monoclinic HfO2, (Ba_Hf + V_O) complex, charge -3, spin 1/2, on the O site with 3 Hf at a mean 2.08 Å, about C1 symmetry, nucleus: O with 3 Hf at 2.06 to 2.11 Å, 3.69 Å from the atom with the most spin; r²SCAN on HSE06 geometries (remark: in a test radical the isotropic part was over 25% off the all-electron value); ¹⁷O A_iso: -27.8 MHz; ¹⁷O anisotropic HFCC A_aniso (A∥ = A_iso + 2A_aniso): -4.62 MHz
monoclinic ZrO2, Mn_Zr, charge +1, spin 2, about C1 symmetry, nucleus: O with 1 Mn at 1.89 Å and 3 Zr at 2.19 to 2.32 Å, 1.89 Å from the atom with the most spin; r²SCAN on HSE06 geometries (remark: in a test radical the isotropic part was over 25% off the all-electron value); ¹⁷O A_iso: 0.74 MHz; ¹⁷O anisotropic HFCC A_aniso (A∥ = A_iso + 2A_aniso): 2.47 MHz
alpha-Al2O3 (R-3c, #167), (Cl_O + La_Al) complex, charge 0, spin 1/2, about C1 symmetry, nucleus: O with 4 Al at 1.80 to 1.99 Å, 3.34 Å from the atom with the most spin; r²SCAN on HSE06 geometries (remark: this charge is never the stable one; in a test radical the isotropic part was over 25% off the all-electron value); ¹⁷O A_iso: -167 MHz; ¹⁷O anisotropic HFCC A_aniso (A∥ = A_iso + 2A_aniso): -8.04 MHz
cubic Y2O3, Ni_Y, charge -2, spin 1/2, on the Y site with 6 O at a mean 2.28 Å, about C1 symmetry, nucleus: O with 4 Y at 2.25 to 2.31 Å, 3.64 Å from the atom with the most spin; DD-PBE0 on HSE06 geometries; ¹⁷O A_iso: 2.86 MHz; ¹⁷O anisotropic HFCC A_aniso (A∥ = A_iso + 2A_aniso): 0.45 MHz; ¹⁷O NQCC: -0.75 MHz; net spin within the atom's Voronoi cell: -0.010 electrons
β-Ga2O3 (C2/m, #12), (Li_Ga + N_O) complex, charge +2, spin 1/2, on the Ga site with 4 O at a mean 1.84 Å and the O site with 3 Ga at a mean 1.87 Å, about C1 symmetry, nucleus: O with 4 Ga at 1.88 to 2.10 Å, 3.63 Å from the atom with the most spin; DD-PBE0 on HSE06 geometries; ¹⁷O A_iso: -6.65 MHz; ¹⁷O anisotropic HFCC A_aniso (A∥ = A_iso + 2A_aniso): -1.20 MHz; ¹⁷O NQCC: -2.48 MHz; net spin within the atom's Voronoi cell: 0.007 electrons